First-principles data

[r2SCAN] Ir₇Ni (space group #225): closest Ir–Ir contact distance = 2.70 angstrom, NN Ni–Ir separation = 2.70 angstrom
[r2SCAN] ZnYGe₂ (space group #139): color coordinate L* = 74, a* (CIELAB colour) = 4, b* coordinate in CIELAB colour space = -2, colour coordinate C* (CIELAB) = 5
[r2SCAN] EuCu5In (space group R-3m) (remark: metallic, and in good metals electrons carry most of the heat): bulk/shear modulus ratio = 2.53, speed of sound (longitudinal) = 4.11 km s⁻¹, shear sound velocity = 2.09 km s⁻¹, average sound velocity = 2.35 km s⁻¹, Debye temperature θD = 278 K, minimum lattice thermal conductivity κ_min = 0.73 W/(m K)
[r2SCAN] Ru2AgZn9 (space group P4/mmm): color coordinate L* = 80, a* (CIELAB colour) = 1, b* coordinate in CIELAB colour space = 8, colour coordinate C* (CIELAB) = 8
[r2SCAN] Rb₂AsO₃F (space group #62): b-axis hole mass mh,b = 3.6 mₑ, hole mass parallel to the c-axis = 4.1 mₑ
[r2SCAN+rVV10] TmEr₂Na₃Te₆ (space group #12): CBM effective mass = 0.45 mₑ
[r2SCAN] Zn₅Cu₂Ir (space group #139): electric field gradient Vzz at Cu = 1.99 ×10²¹ V/m², EFG asymmetry parameter η at the Cu site = 0.00, Cu quadrupolar coupling magnitude = 10.6 MHz, position of the highest-frequency peak in the copper NQR spectrum = 5.30 MHz
[r2SCAN] PbZrB₂O₆ (space group #167): O quadrupolar coupling magnitude = 3.16 MHz, position of the highest-frequency peak in the oxygen NQR spectrum = 0.841 MHz
[r2SCAN shifted to the HSE06 gap] Nb₂SnO₆ (space group #15): refractive index in the long-wavelength limit = 2.44, electronic part of the relative permittivity (εel) = 5.94, refractive index at a wavelength of 589 nm = 2.62, long-wavelength birefringence = 0.221, optical birefringence at 589 nm = 0.330, optical absorption edge at 1 μm⁻¹ (direct transitions only) = 2.63 eV
[r2SCAN+rVV10] MnMgTe₂ (space group #115): Mn quadrupolar coupling magnitude = 2.44 MHz, position of the highest-frequency peak in the manganese NQR spectrum = 0.731 MHz, electric field gradient Vzz at Te = -2.38 ×10²¹ V/m², EFG asymmetry parameter η at the Te site = 0.97
[r2SCAN] TaPbS₂ (space group #194): shear modulus μ = 28.3 GPa, E = 75.7 GPa, Poisson's ratio (μ) = 0.34, density = 8.56 g cm⁻³, modulus of hydrostatic compression = 77.7 GPa, AU = 9.4
[r2SCAN shifted to the HSE06 gap] BeNaAsO₄ (space group #82): real part of the refractive index at 589 nm with the electric field perpendicular to c = 1.63, refractive index at 589 nm for light polarized along c = 1.62